Q: What does PBE give for ordered Sc0.5Ga0.375Al0.125N (Pm)?
A: The ⟨d⟩ from the Al site to its 2 NNs is 1.915 Å.